When a N–Cu defect pair (N_O–Cu_i) in alpha-alumina in R-3c, No. 167 (charge 0, atom: Cu with 1 N at 1.92 Å, 5 O at 2.04 to 2.18 Å and 2 Al at 2.16 to 2.20 Å, part of the defect) is calculated with r2SCAN ΔSCF (remark: such values missed their lab check, which had only other elements), the Cu 2p core-level shift with respect to Cu_Al in the -2 charge state is 2.16 eV, the Cu 2p initial-state CLS vs. Cu_Al (q = -2) is 2.29 eV and the final-state contribution to the Cu 2p core-level shift relative to Cu on the Al site in charge state -2 is -0.13 eV. When an In–Cu defect pair (In_Hf–Cu_i) in monoclinic hafnium oxide in P21/c, No. 14 (charge 0, atom: Cu with 5 O at 1.98 to 2.32 Å, 1 In at 2.46 Å and 2 Hf at 2.66 to 2.80 Å, part of the defect) is calculated with r2SCAN ΔSCF (remark: such values missed their lab check, which had only other elements), the Cu 2p core-level shift with respect to Cu_Hf in the -3 charge state is 2.57 eV, the Cu 2p initial-state CLS vs. Cu_Hf (q = -3) is 2.71 eV and the final-state contribution to the Cu 2p core-level shift relative to Cu on the Hf site in charge state -3 is -0.14 eV. When a Na–H defect pair (Na_Cu–H_i) in cuprite cuprous oxide (charge +1, atom: Cu with 2 O at 1.98 to 1.99 Å and 2 Cu at 2.37 to 2.58 Å, 2.6 Å from the defect) is calculated with HSE06 ΔSCF on r2SCAN geometries (remark: such values missed their lab check, which had only other elements), the change in copper 2p binding energy from its perfect-crystal value is 0.33 eV.